non-crystalline Fe0.55B0.25Co0.2 by r2SCAN (remark: a learned potential made the glass) => density 7.49 g/cm³
As0.31Sb0.26S0.25Se0.18 glass by r2SCAN+rVV10 (remark: a learned potential made the glass) => density 4.59 g/cm³
Hf0.53Al0.19Nb0.17Zr0.11O1.99 glass by r2SCAN+rVV10 (remark: a learned potential made the glass) => density 7.20 g/cm³
hafnium aluminum zirconium oxynitride glass (Hf0.71Al0.19Zr0.1O1.339N0.378) by r2SCAN+rVV10 (remark: a learned potential made the glass) => density 8.464 g/cm³, modulus of elasticity in tension 156.757 GPa, average cation coordination number 5.936, average bond length 2.090 angstrom, E_form -3.155 eV per atom
Si0.66Y0.26Al0.08O1.83 glass by a learned potential => density 3.034 g/cm³, number density n 70.747 atoms/nm³, average cation coordination number 4.635
SnInOx glass (Sn:In = 71:29) by r2SCAN+rVV10 (remark: a learned potential made the glass) => density 6.75 g/cm³
amorphous Hf71Al22Sc7 oxynitride with 25% N by r2SCAN+rVV10 (remark: a learned potential made the glass) => density 8.332 g/cm³, modulus of elasticity in tension 167.883 GPa, average cation coordination number 5.772, average bond length 2.078 angstrom, E_form -3.103 eV per atom
amorphous In47Zn30Ga23 oxide by r2SCAN+rVV10 (remark: a learned potential made the glass) => density 6.21 g/cm³